Within r²SCAN, B4LaOs4 [P42/n, tetragonal] is found to have a magnetic moment per atom of 0.00 Bohr magnetons per atom. Within r²SCAN, MnSn2 [I4/mcm] is found to have a density of 7.68 g/cm³, an energy above the lowest-energy combination of other phases of 49 meV atom⁻¹, an atomization energy per atom of 3.23 eV per atom and a DOS at EF of 0.36 per eV per atom. Nb2ReRu [Fm-3m, cubic] was studied in PBE, where its magnetic moment per atom equals 0.00 Bohr magnetons per atom. Within r²SCAN+rVV10, GeKNi [P4/nmm, tetragonal] (remark: the magnetic order is undecided) is found to have a maximum local magnetic moment of 0.02 μ_B, a magnetization of 0.02 T, a Fermi-level spin polarization magnitude of 24 % and an E(lowest non-FM order) − E(FM) of 3 meV per magnetic atom.